Calculated properties

According to PBEsol+SOC, full-Heusler MnCo2Sn ([110] axis strained uniaxially by -3%) has a density of electronic states g(E) within roughly 0.2 eV on either side of the Fermi level of 0.330 states/eV per atom, a largest on-site spin moment of 3.147 μ_B and a magnitude of the largest atomic orbital magnetic moment of 0.033 μ_B. Measurements on unstrained MnCo2Sn (L2_1, Fm-3m) find an ordered moment of 3.6 μB (for Mn).